DFT results

Ti3VSi8 [C222], Ta substituting for Ti (site 2 of 2), 1 in 6; DFT-PBEsol; substitution energy: 0.30 eV
chalcopyrite GeP₂Zn [I4̄2d, No. 122], neutral P vacancy, 32-atom cell; LAK; total spin moment ms of the cell: 1 μ_B; highest spin magnetic moment among all atomic sites: 0.152 μ_B